Simulation summary

LAK on r2SCAN geometries run on amorphous Ga-Zn oxide (Ga:Zn = 1:1), metal atom (of those within 4 Å) whose 1s level changes most at an O vacancy (charge +2) (remark: such values missed their lab check; a learned potential made the glass; most sites include a lasting rearrangement of the glass) finished: ⁶⁷Zn nuclear quadrupole coupling constant C_Q (mean absolute value, 27 sites with Zn in that position) = 33.2 MHz, smallest magnitude of C_Q = e²qQ/h for ⁶⁷Zn among 27 sites where the species is Zn = 9.5 MHz, 27-site maximum of the magnitude of C_Q = eQV_zz/h for Zn-67 where the atom in question is Zn = 56.4 MHz, 1σ spread in the magnitude of C_Q(⁶⁷Zn) across 27 Zn sites = 14.3 MHz, ⟨abs(C_Q)⟩ of ⁶⁷Zn over 7 sites bonded to 3 O = 52.5 MHz, ⟨abs(C_Q)⟩ of ⁶⁷Zn over 20 sites bonded to 4 O = 26.5 MHz